First-principles data

[r2SCAN meta-GGA] BaRuRhP2(100) surface (I-4m2, tetragonal), slab thickness = 7.9 Å: electron work function = 4.06 eV
[r2SCAN meta-GGA] HfTiGe4(010) surface (Amm2, orthorhombic), slab thickness = 3.7 Å: DOS near EF (about ±0.2 eV) = 0.767 states/eV per atom
[HSE06 hybrid DFT] FeNi2(10-10) surface (P-62m, hexagonal), slab thickness = 11.7 Å (remark: doubtful: the cells may be in different spin or electronic states, so their differences needn't come from the stated change): DOS near EF (about ±0.2 eV) = 0.342 states/eV per atom, spin polarization ratio near the Fermi energy = -30.98 %, largest local magnetic moment (spin contribution) = 3.346 μB
[GGA-PBEsol] Sr6Pt2Au (P-31m): DOS near EF (about ±0.2 eV) = 0.488 states/eV per atom
[r2SCAN meta-GGA] Ba4Hf3TiO12 (Amm2, orthorhombic), point defect Va_O× (site 1 of 5), 40-atom supercell: calculated width of the largest electronic gap close to EF = 2.229 eV, calculated HOMO-LUMO energy gap ΔEHL = 0.000 eV
[HSE06 hybrid DFT] Fr2KCl3 (P-3m1, trigonal): formation energy from the elements = -1.99 eV per atom
[HISS] CuS2C2O6F6 (P-1, triclinic), sheet, 1 layer thick: ionisation energy = 9.41 eV
[r2SCAN+rVV10] L12 VCo3, point defect Hf_V, 1 of 8 replaced: DOS near EF (about ±0.4 eV) = 0.827 states/eV per atom